Compound, System, Method, Remark, "Dopant or impurity segregation energy, bulk Ag substitutional site as zero (negative if trapped) [eV]"
Te segregated at the Σ5 (210)[001] symmetric tilt grain boundary in fcc Ag, "X_Ag substitutional at the GB, distance to GB plane 1.3 Å, one X atom per 0.75 nm²", DFT-r2SCAN, this method missed its lab check, -0.31